Computed values

Calculations on a surface Ni atom (bonded to 4 Si, and to 2 C of the adsorbate; 0.2 Å above the adsorbate-free surface's top heavy atom) beside intact adsorbed aniline on clean NiSi(010) surface (indexed in Pnma with b as the shortest axis) (coverage 0.89 per nm²) with RPBE ΔSCF on r2SCAN+rVV10 geometries (remark: its lab check passed, but had no case like this; the thin slab distorts; the surface is metastable, as it has a lower form; its calibration, in a metal, may not carry over) yield a BE(Ni 2p3/2) relative to the Fermi edge with single-line experimental calibration of 853.13 eV.
With PBEsol ΔSCF on r2SCAN+rVV10 geometries, we obtain for a surface Ni atom (bonded to 6 Al and 4 Ni, and to C of the adsorbate; level with the adsorbate-free surface's top heavy atom) beside reacted CF3 (split into CF2 (on Ni) and F (on Al)) on clean NiAl(110) (coverage 1.08 per nm²) (remark: its lab check passed, but had no case like this; other products may be lower) a BE(Ni 2p3/2) relative to the Fermi edge with single-line experimental calibration of 853.52 eV and a Ni 2p3/2 BE shift from the substrate signal of 0.65 eV.